compound & space group & case & theory & remark & result \\
\hline
anatase (TiO2) & - & pair made of nitrogen at the oxygen position and hydrogen at an interstitial site, charge +1, spin 1/2, about Cs symmetry, nucleus: O with 3 Ti at 1.83 to 2.01 Å, 4.28 Å from the atom with the most spin & r²SCAN on HSE06 geometries & this charge is never the stable one; in a test radical the isotropic part was over 25% off the all-electron value & isotropic ¹⁷O hyperfine coupling a -3.31 MHz; axial ¹⁷O hyperfine coupling b (A∥ = a + 2b) -3.36 MHz \\
alpha-quartz SiO2 & P3221 & pair made of arsenic at the silicon position and nitrogen at the oxygen position, charge -1, spin 1/2, about C1 symmetry, nucleus: O with 2 Si at 1.60 to 1.61 Å, 4.4 Å from the atom with the most spin & HSE06 & this charge is never the stable one & isotropic ¹⁷O hyperfine coupling a -8.70 MHz; axial ¹⁷O hyperfine coupling b (A∥ = a + 2b) -0.95 MHz; quadrupole coupling eQVzz/h of ¹⁷O -5.35 MHz; field-gradient asymmetry η 0.18; net spin on the atom (in its Voronoi cell) 0.006 electrons; net s spin on the atom (in its PAW sphere) 0.001 electrons \\
α-Al2O3 & R-3c & vacancy of O, charge +1, spin 1/2, about C2 symmetry, nucleus: O with 4 Al at 1.86 to 2.00 Å, 1.93 Å from the atom with the most spin, mean of 2 alike & PBEsol on HSE06 geometries & - & isotropic ¹⁷O hyperfine coupling a -13.7 MHz; axial ¹⁷O hyperfine coupling b (A∥ = a + 2b) -3.86 MHz; quadrupole coupling eQVzz/h of ¹⁷O 1.78 MHz; net spin on the atom (in its Voronoi cell) 0.033 electrons \\
HfO2 & Pca21 & N on O's site, charge 0, spin 1/2, on the O site with 3 Hf at a mean 2.10 Å, about C1 symmetry, nucleus: O with 4 Hf at 2.13 to 2.24 Å, 2.78 Å from the atom with the most spin & r²SCAN on HSE06 geometries & the electron may be partly the host's own; in a test radical the isotropic part was over 25% off the all-electron value & isotropic ¹⁷O hyperfine coupling a -11.9 MHz; axial ¹⁷O hyperfine coupling b (A∥ = a + 2b) -4.56 MHz \\
HfSiO4 & I41/amd & vacancy of O, charge -1, spin 1/2, about Cs symmetry, nucleus: O with 1 Si at 1.69 Å and 2 Hf at 2.09 to 2.23 Å, 3.94 Å from the atom with the most spin, mean of 2 alike & HSE06 & this charge is never the stable one & isotropic ¹⁷O hyperfine coupling a -11.3 MHz; axial ¹⁷O hyperfine coupling b (A∥ = a + 2b) -1.54 MHz; net spin on the atom (in its Voronoi cell) 0.011 electrons; net s spin on the atom (in its PAW sphere) 0.001 electrons; net p spin on the atom (in its PAW sphere) 0.005 electrons \\
InGaZnO4 & P2/m & Al on Zn's site next to a vacancy of In, Ga and Zn ordered in rows, charge -1, spin 1/2, on the In site with 6 O at a mean 2.19 Å, about Cs symmetry, nucleus: O with 1 Zn at 2.02 Å and 2 In at 2.22 to 2.23 Å, with the most spin & r²SCAN on HSE06 geometries & in a test radical the isotropic part was over 25% off the all-electron value & isotropic ¹⁷O hyperfine coupling a -94.6 MHz; axial ¹⁷O hyperfine coupling b (A∥ = a + 2b) -118 MHz \\
monoclinic Ga2O3 & - & pair made of fluorine at the oxygen position and a gallium vacancy, charge +1, spin 3/2, on the Ga site with 4 O at a mean 1.84 Å and the O site with 3 Ga at a mean 1.91 Å, about Cs symmetry, nucleus: O with 2 Ga at 1.87 to 1.99 Å, with the most spin, mean of 2 alike & r²SCAN on HSE06 geometries & the ground state is unsure; in a test radical the isotropic part was over 25% off the all-electron value & isotropic ¹⁷O hyperfine coupling a -35.3 MHz; axial ¹⁷O hyperfine coupling b (A∥ = a + 2b) -41.3 MHz \\
HfZrO4 & Pc & interstitial H next to interstitial H, polar orthorhombic phase, Hf and Zr in alternate (001) planes, charge -1, spin 1/2, about C1 symmetry, nucleus: O with 1 H at 2.13 Å, 2 Hf at 2.13 to 2.20 Å and 2 Zr at 2.13 to 2.33 Å, 4.6 Å from the atom with the most spin & PBEsol on HSE06 geometries & this charge is never the stable one & isotropic ¹⁷O hyperfine coupling a -11.3 MHz; axial ¹⁷O hyperfine coupling b (A∥ = a + 2b) -5.37 MHz; quadrupole coupling eQVzz/h of ¹⁷O -0.99 MHz; net spin on the atom (in its Voronoi cell) 0.036 electrons \\
argutite (GeO2) & - & germanium vacancy, charge -1, spin 1/2, about Cs symmetry, nucleus: O with 2 Ge at 1.76 to 1.77 Å, 2.24 Å from the atom with the most spin, mean of 2 alike & r²SCAN on HSE06 geometries & the state is in doubt; in a test radical the isotropic part was over 25% off the all-electron value & isotropic ¹⁷O hyperfine coupling a -52.2 MHz; axial ¹⁷O hyperfine coupling b (A∥ = a + 2b) -9.35 MHz \\
monoclinic ZrO2 & P21/c & tin at the zirconium position, charge +1, spin 1/2, about C1 symmetry, nucleus: O with 1 Sn at 2.17 Å and 2 Zr at 2.22 to 2.27 Å, with the most spin & PBEsol on HSE06 geometries & - & isotropic ¹⁷O hyperfine coupling a -18.3 MHz; axial ¹⁷O hyperfine coupling b (A∥ = a + 2b) -67.8 MHz; quadrupole coupling eQVzz/h of ¹⁷O -5.72 MHz; net spin on the atom (in its Voronoi cell) 0.467 electrons \\